When a Sn_Al center (site 1 of 2) in ordered Ga0.75Al0.25N in #156 (16.7% Sn) is calculated with WC, the calculated largest spacing between adjacent energy levels near the Fermi level is 1.767 eV and the calculated HOMO-LUMO gap is 0.000 eV. Experimentally, Ga0.75Al0.25N (alloy) has an optical gap of 4.2 eV (film, nanostructure, 10 K, approximate absorption edge, waveguide layer in GaN quantum dot heterostructure, photoluminescence excitation).

When CrW3 in #225 is calculated with PET-OMat-S (machine-learned potential), the arithmetic mean of the Voigt and Reuss shear moduli is 123.8 GPa, the VRH-averaged elastic modulus E is 322.4 GPa, the maximum phonon frequency at Γ (simulation cell) is 235.7 cm-1, the mixing energy relative to Cr and W in the Im-3m structure is 63.77 meV per atom, the Poisson's ratio (Voigt–Reuss–Hill average) is 0.302 and the speed of sound (longitudinal, polycrystalline) is 5.130 km s⁻¹.

When the (100) surface of MgO in #136 (11.1 Å film) is calculated with AM05, the EA is 2.21 eV. As measured, MgO (Fm-3m) has an electron affinity of 1 eV.

We ran r2SCAN+D4 on Bi2Sb2Se3Te3 in #6 and found that its me* is 0.15 m₀.

We ran PBE+D3(BJ) on a two-dimensional (2D) nanosheet of ordered GaTe0.5Se0.5 in #156 (2 layers) and found that its EA is 3.93 eV.

We ran RPBE on α-CsHF2 in #140 and found that its mean atomic volume is 20.7 Å3/atom.

We ran optB88-vdW on a (0001) slab of Cu (about 14 Å thick, with Co for the outermost Cu) and found that its density of states N(E) averaged over approximately EF ± 0.2 eV is 0.742 states/eV per atom, its DOS spin polarization near EF is -56.87 % and its largest single-site spin moment (m_max) is 1.676 Bohr magnetons.

When the (110) surface of NaBi in #123 (9.6 Å film) is calculated with MACE-MPA-0 (machine-learned potential), the surface formation energy is 0.24 J/m^2.

We ran AM05 on an Al_Si center (site 3 of 5) in Sn2Si5Ge7 in #8 (1 in 15) (remark: doubtful: it includes the strain energy of another functional's geometry) and found that its energy of substitution is -0.09 eV.

We ran DFT-PBE on the (100) surface of AgCuS in #63 (7.8 Å film) and found that its EA is 3.98 eV.

We ran DFT-PBE on Zr2Ga in #140 and found that its a is 6.719 angstrom and its lattice constant c is 5.448 angstrom. In the lab, it shows a = 6.712, c = 5.443 Å (CuAl2 type).

We ran DFT (LDA) on the (110) surface of ZrPtSi in #216 (6.4 Å film) and found that its calculated bandgap energy is 0.00 eV.